DFT results

## CdAg2Ca5 in Fmmm, In incorporated on the Ag sublattice (InAg), 1 in 8
PBEsol results
DOS near EF (about ±0.4 eV): 0.748 states/eV per atom

## Nb2CSSe in P3m1, sheet, 1 layer
rVV10 results
remark: doubtful
electron work function: 5.1 eV

## Nb5Ir4Rh in P4/mmm, Pt substituting for Rh, 1 in 4
r²SCAN results
unit-cell edge length a: 2.857 angstrom
unit cell dimension c: 19.38 angstrom
avg. dopant–NN distance (12 neighbors): 2.832 angstrom
volumetric strain based on volume per atom: 0.175 %

## Mo5V3N8 in P2/m, neutral N-site vacancy (v_N) (site 3 of 4), 32-atom cell
r²SCAN results
DOS near EF (about ±0.4 eV): 0.392 states/eV per atom

## PdRbCsH4 in P-4n2
PBEsol results
polycrystalline transverse sound velocity: 1.249 km s⁻¹
θD from the mean sound velocity: 149.0 K

## PdLi2TeO6 in R3
HSE06 results
calculated widest band gap in the vicinity of the Fermi level: 3.685 eV
calculated energy separation between the highest filled and lowest empty states: 3.685 eV

## Zr2ZnGa3 in R-3m, Hf substituting for Zr, 1 in 8
PBEsol results
DOS near EF (about ±0.4 eV): 0.458 states/eV per atom

## Mg4CdTe5 in R3m, (11-20) surface, 4.6 Å film
HSE06 results
CBM depth below vacuum: 2.9 eV

## tungsten diphosphide in C2/m, vanadium incorporated on the W sublattice, 16.7% V
PBEsol results
DOS near EF (about ±0.4 eV): 0.345 states/eV per atom

## ordered Sn0.5Ge0.5Se2 in P-42c
PET-OMAD-S (machine-learned potential) results
remark: without LO-TO splitting
ω_max(Γ): 300 1/cm

## IrY2Si2(100) surface in P4/mbm, 12.9 Å film
r²SCAN results
γ_surf: 1.6 J/m^2

## Pd2YMg(110) surface in P4/mmm, 4.8 Å film
LDA results
DOS near EF (about ±0.2 eV): 0.522 states/eV per atom